{"formula": "LaAl3B4O12", "sg": "R32", "case": "neutral V_B center, site 9e at 0.44 0 0.5, B-rich", "xc": "r2SCAN", "unrelaxed E_form [eV]": 11.42, "change in total magnetization [μ_B]": 1}
{"formula": "Al4HfC4", "sg": "P-3m1", "case": "neutral V_Al center, site 2d at 1/3 2/3 0.55, Al-rich", "xc": "r2SCAN", "unrelaxed E_form [eV]": 6.42}
{"formula": "Na2PdS2", "sg": "Cmc21", "case": "neutral S vacancy, site 4a at 0 0.22 0.49, S-rich", "xc": "r2SCAN", "unrelaxed E_form [eV]": 2.75, "change in total magnetization [μ_B]": 0.0}
{"formula": "Cd2BaP2", "sg": "P-3m1", "case": "neutral V_Cd center, Cd-rich", "xc": "r2SCAN+rVV10", "unrelaxed E_form [eV]": 2.84, "change in total magnetization [μ_B]": 0.0}